Computed values

Calculations on ordered AlP₀.₂As₀.₈ [Imm2, no. 44] with DFT (PBE) (remark: doubtful) yield a mean electron effective mass of 0.33 m_e.
With PBE+D3(BJ), we obtain for Lu4Al3GaO12 [R3] a mean electron effective mass of 0.41 m_e.
With DFT (PBEsol), we obtain for ZnSnO₃ [C2/m, no. 12] a mean electron effective mass of 0.20 m_e.
With rev-vdW-DF2, we obtain for a 2D slab of CrSiTe₃ [R3̄, no. 148] (2 monolayers) a mean electron effective mass of 0.66 m_e.
With r2SCAN meta-GGA, we obtain for ordered AgAl₀.₇₅In₀.₂₅Te₂ [C2, no. 5] a mean electron effective mass of 0.13 m_e.
With LDA+U, we obtain for ordered SnZr₀.₅Ti₀.₅O₃ [P4mm, no. 99] (remark: doubtful: it relaxed to a cell whose proportions differ from the given one's by over 8%) a mean electron effective mass of 0.30 m_e.
Calculations on ordered Sc₀.₆In₀.₄N [R3̄m, no. 166] with r2SCAN meta-GGA yield a mean electron effective mass of 0.65 m_e.
Calculations on CdSnGe₂O₇ [C2, no. 5] with PBE+D3(BJ) yield a mean electron effective mass of 0.23 m_e.